{"formula": "bare NiSi(010), in the setting Pnma, whose b is the shortest axis", "case": "Cl atom (in CH3Cl2Si; bonded to Si, and to Ni of the surface) of reacted SiMeCl3 (split into CH3Cl2Si (on Ni and Si) and Cl (on Si)), coverage 0.89 per nm²", "xc": "PBEsol ΔSCF on r2SCAN+rVV10 geometries", "remark": "its lab check passed, but had no case like this; the thin slab distorts; the surface is metastable, as it has a lower form; other products may be lower", "Cl 2p3/2 binding energy (referenced to the Fermi level, calibrated to one measured line) [eV]": 199.52}
{"formula": "clean AlN(10-10) surface", "case": "Cl atom (bonded to Al) of intact adsorbed AlCl3, adsorbate coverage of 1.08 per nm²", "xc": "r2SCAN ΔSCF on r2SCAN+rVV10 geometries", "remark": "its lab check passed, but had no case like this; at best metastable, as a reacted form is lower", "Cl 2p3/2 core-level binding energy (CLBE, from the surface's pre-adsorption vacuum level, aligned to one measured peak) [eV]": 204.66}
{"formula": "clean a-InGaZnO4 slab", "case": "Cl atom (bonded to In) of intact adsorbed InCl3, adsorbate coverage of 0.86 per nm²", "xc": "r2SCAN ΔSCF on r2SCAN+rVV10 geometries", "remark": "its lab check passed, but had no case like this; one small patch, and a learned potential made the glass", "Cl 2p3/2 core-level binding energy (CLBE, from the surface's pre-adsorption vacuum level, aligned to one measured peak) [eV]": 204.17}
{"formula": "Ru(0001), with a quarter layer of O in hcp hollows (2×2)", "case": "Cl atom (bonded to Zr, and to 2 Ru of the surface) of intact adsorbed ZrCl4, coverage 0.99 per nm²", "xc": "PBEsol ΔSCF on r2SCAN+rVV10 geometries", "remark": "its lab check passed, but had no case like this", "Cl 2p3/2 binding energy (referenced to the Fermi level, calibrated to one measured line) [eV]": 198.87}
{"formula": "Si(111) with a full monolayer of H, one bound to each top Si atom", "case": "Cl atom (bonded to Si of the surface; one of 2 alike) of reacted Cl2 (split into 2 × Cl (on Si)), adsorbate coverage of 0.87 per nm²", "xc": "HSE06 ΔSCF on r2SCAN+rVV10 geometries", "remark": "other products may be lower", "Cl 2p3/2 core-level binding energy (CLBE, from the surface's pre-adsorption vacuum level, aligned to one measured peak) [eV]": 203.56}
{"formula": "clean RuAl(110) surface", "case": "Cl atom (bonded to Al and 2 Ru of the surface; one of 2 alike) of reacted SiMe2Cl2 (split into C2H6Si (on Ru) and 2 × Cl (on Al and Ru)), adsorbate coverage of 1.00 per nm²", "xc": "r2SCAN ΔSCF on r2SCAN+rVV10 geometries", "remark": "its lab check passed, but had no case like this; other products may be lower", "Cl 2p3/2 binding energy (referenced to the Fermi level, calibrated to one measured line) [eV]": 198.83}
{"formula": "bare Ge(100) in the p(2×2) buckled-dimer reconstruction", "case": "Cl atom (bonded to Ge of the surface) of the adsorbed product of the step HfCl4 → HfCl3* + Cl*, adsorbate coverage of 0.78 per nm²", "xc": "HSE06 ΔSCF on r2SCAN+rVV10 geometries", "remark": "its lab check passed, but had no case like this; the product may have lower forms", "Cl 2p3/2 core-level binding energy (CLBE, from the surface's pre-adsorption vacuum level, aligned to one measured peak) [eV]": 202.88}
{"formula": "Mo(110), with half a layer of O in threefold hollows (2×1)", "case": "Cl atom (in Cl4Si2; bonded to Si; one of 4 alike) of reacted Si2Cl6 (split into Cl4Si2 (on O) and 2 × Cl (on Mo)), coverage 0.89 per nm²", "xc": "RPBE ΔSCF on r2SCAN+rVV10 geometries", "remark": "its lab check passed, but had no case like this; other products may be lower", "Cl 2p3/2 binding energy (referenced to the Fermi level, calibrated to one measured line) [eV]": 200.02}
{"formula": "hydroxylated monoclinic HfO2(-111), with 2.3 terminal OH and 2.3 bridging OH per nm²", "case": "Cl atom (in Cl3Hf; bonded to Hf) of reacted HfCl4 (split into Cl3Hf (on Hf and O) and Cl (on Hf)), coverage 0.76 per nm²", "xc": "PBEsol ΔSCF on r2SCAN+rVV10 geometries", "remark": "its lab check passed, but had no case like this; other products may be lower", "Cl 2p3/2 core-level binding energy (CLBE, from the surface's pre-adsorption vacuum level, aligned to one measured peak) [eV]": 203.43}
{"formula": "adsorbate-free Co (0001) facet", "case": "Cl atom (in ClMoO2; bonded to Mo, and to Co of the surface) of reacted MoO2Cl2 (split into ClMoO2 (on Co) and Cl (on Co)), adsorbate coverage of 1.19 per nm²", "xc": "r2SCAN ΔSCF on r2SCAN+rVV10 geometries", "remark": "its lab check passed, but had no case like this; other products may be lower", "Cl 2p3/2 binding energy (referenced to the Fermi level, calibrated to one measured line) [eV]": 198.74}
{"formula": "(OH + H)/Si0.5Ge0.5(100) (Si–OH and Ge–H on each dimer, alternate sides of the row)", "case": "Cl atom (in Cl3Hf; bonded to Hf; accepting an H bond from O; one of 3 alike) of the adsorbed product of the step O-H* + HfCl4 → O-HfCl3* + HCl, adsorbate coverage of 0.82 per nm²", "xc": "PBEsol ΔSCF on r2SCAN+rVV10 geometries", "remark": "its lab check passed, but had no case like this; one random arrangement of the alloy; the product may have lower forms", "Cl 2p3/2 core-level binding energy (CLBE, from the surface's pre-adsorption vacuum level, aligned to one measured peak) [eV]": 204.42}
{"formula": "hydroxyl-terminated bixbyite In2O3(111) with 3.4 bridging OH groups per square nanometer", "case": "Cl atom (in Cl3Hf; bonded to Hf; one of 3 alike) of the adsorbed product of the step O-H* + HfCl4 → O-HfCl3* + HCl, adsorbate coverage of 0.56 per nm²", "xc": "HSE06 ΔSCF on r2SCAN+rVV10 geometries", "remark": "its lab check passed, but had no case like this; the product may have lower forms", "Cl 2p3/2 core-level binding energy (CLBE, from the surface's pre-adsorption vacuum level, aligned to one measured peak) [eV]": 203.12}
{"formula": "adsorbate-free Al (111) facet", "case": "Cl atom (in Cl3MoO; bonded to Mo, and to Al of the surface; one of 3 alike) of the adsorbed product of the step MoOCl4 → MoOCl3* + Cl*, adsorbate coverage of 0.91 per nm²", "xc": "r2SCAN ΔSCF on r2SCAN+rVV10 geometries", "remark": "its lab check passed, but had no case like this; the product may have lower forms", "Cl 2p3/2 binding energy (referenced to the Fermi level, calibrated to one measured line) [eV]": 198.89}
{"formula": "adsorbate-free cubic-phase TaN(100) with structural distortion", "case": "Cl atom (bonded to Ta of the surface) of reacted ClF3 (split into Cl (on Ta) and 3 × F (on Ta)), adsorbate coverage of 0.65 per nm²", "xc": "PBEsol ΔSCF on r2SCAN+rVV10 geometries", "remark": "its lab check passed, but had no case like this; the thin slab distorts; the surface is metastable, as it has a lower form; the slab is probably too thin, so it may be 0.4 eV off; other products may be lower", "Cl 2p3/2 binding energy (referenced to the Fermi level, calibrated to one measured line) [eV]": 198.28}
{"formula": "bare (0001) β-Si3N4", "case": "Cl atom (in BCl2; bonded to B, and to Si of the surface) of reacted BCl3 (split into BCl2 (on N and Si) and Cl (on Si)), adsorbate coverage of 0.67 per nm²", "xc": "PBEsol ΔSCF on r2SCAN+rVV10 geometries", "remark": "its lab check passed, but had no case like this; the surface is metastable, as it has a lower form; other products may be lower", "Cl 2p3/2 core-level binding energy (CLBE, from the surface's pre-adsorption vacuum level, aligned to one measured peak) [eV]": 206.83}
{"formula": "(2×2) phase of fcc-site O on Ir(111) at 1/4 ML coverage", "case": "Cl atom (bonded to Ir of the surface) of reacted Si2Cl6 (split into Cl2Si (on Ir and O), Cl3OSi (with O from the slab, on Ir) and Cl (on Ir)), adsorbate coverage of 0.98 per nm²", "xc": "RPBE ΔSCF on r2SCAN+rVV10 geometries", "remark": "its lab check passed, but had no case like this; other products may be lower", "Cl 2p3/2 binding energy (referenced to the Fermi level, calibrated to one measured line) [eV]": 197.08}
{"formula": "hydroxylated α-Al2O3(0001) slab carrying 15.3 bridging OH groups per square nanometer of surface", "case": "Cl atom (bonded to Si; accepting 2 H bonds from O; one of 2 alike) of intact adsorbed SiH2Cl2, adsorbate coverage of 0.73 per nm²", "xc": "HSE06 ΔSCF on r2SCAN+rVV10 geometries", "remark": "its lab check passed, but had no case like this; a bond of the surface opens", "Cl 2p3/2 core-level binding energy (CLBE, from the surface's pre-adsorption vacuum level, aligned to one measured peak) [eV]": 202.76}
{"formula": "hydroxylated anatase TiO2(001) at a terminal OH coverage of 4.7 nm⁻²", "case": "Cl atom (in Cl3Hf; bonded to Hf; Cl-Hf 2.34 Å) of the adsorbed product of the step O-H* + HfCl4 → O-HfCl3* + HCl, adsorbate coverage of 0.78 per nm²", "xc": "r2SCAN ΔSCF on r2SCAN+rVV10 geometries", "remark": "its lab check passed, but had no case like this; the real surface's full reconstruction is left out; the product may have lower forms", "Cl 2p3/2 core-level binding energy (CLBE, from the surface's pre-adsorption vacuum level, aligned to one measured peak) [eV]": 204.54}
{"formula": "amorphous SiO2 with 4.1 OH per nm²", "case": "Cl atom (in Cl3Hf; bonded to Hf; one of 3 alike) of the adsorbed product of the step O-H* + HfCl4 → O-HfCl3* + HCl, coverage 0.69 per nm²", "xc": "r2SCAN ΔSCF on r2SCAN+rVV10 geometries", "remark": "its lab check passed, but had no case like this; one small patch, and a learned potential made the glass; the surface is metastable, as it has a lower form; the product may have lower forms", "Cl 2p3/2 core-level binding energy (CLBE, from the surface's pre-adsorption vacuum level, aligned to one measured peak) [eV]": 204.91}
{"formula": "adsorbate-free Rh (111) facet", "case": "Cl atom (in Cl3Si; bonded to Si, and to Rh of the surface; one of 2 alike) of reacted SiCl4 (split into Cl3Si (on Rh) and Cl (on Rh)), adsorbate coverage of 1.01 per nm²", "xc": "RPBE ΔSCF on r2SCAN+rVV10 geometries", "remark": "its lab check passed, but had no case like this; other products may be lower", "Cl 2p3/2 binding energy (referenced to the Fermi level, calibrated to one measured line) [eV]": 199.07}
{"formula": "bare MgO(100)", "case": "Cl atom (bonded to Zr, and to Mg of the surface; one of 4 alike) of intact adsorbed ZrCl4, coverage 0.71 per nm²", "xc": "PBEsol ΔSCF on r2SCAN+rVV10 geometries", "remark": "its lab check passed, but had no case like this; a bond of the surface opens", "Cl 2p3/2 core-level binding energy (CLBE, from the surface's pre-adsorption vacuum level, aligned to one measured peak) [eV]": 203.45}
{"formula": "Si-terminated bare CoSi2(111) surface (outermost trilayer Si-Co-Si)", "case": "Cl atom (bonded to Si and Co of the surface) of reacted HfCl4 (split into Cl3Hf (on Co and Si) and Cl (on Co and Si)), adsorbate coverage of 0.91 per nm²", "xc": "PBEsol ΔSCF on r2SCAN+rVV10 geometries", "remark": "its lab check passed, but had no case like this; other products may be lower", "Cl 2p3/2 binding energy (referenced to the Fermi level, calibrated to one measured line) [eV]": 198.92}
{"formula": "metal-insulator-metal stack (amorphous Al2O3, W(110) electrodes, O excess of 6.2 atoms/nm²)", "case": "added Cl atom (bonded to 2 W at 2.38 to 2.41 Å and 1 Al at 2.55 Å; 1.8 Å into the amorphous Al2O3 from the electrode's outer plane) at Cl on O's site (1.8 Å into the amorphous Al2O3 from the electrode's outer plane) in a stack", "xc": "PBEsol ΔSCF on r2SCAN geometries", "remark": "atoms' shifts narrowly missed their lab check; one small model of the interface; the stack has a lower, rebuilt form; includes a wider rearrangement of the stack; atoms move off their sites; the oxide's binding energies are probably too high", "Cl 2p3/2 binding energy relative to the Fermi level, calibrated to one measured line [eV]": 199.70}
{"formula": "adsorbate-free W (110) facet", "case": "Cl atom (bonded to 3 W of the surface) of reacted HCl (split into Cl (on W) and H (on W)), adsorbate coverage of 0.88 per nm²", "xc": "RPBE ΔSCF on r2SCAN+rVV10 geometries", "remark": "its lab check passed, but had no case like this; other products may be lower", "Cl 2p3/2 binding energy (referenced to the Fermi level, calibrated to one measured line) [eV]": 199.63}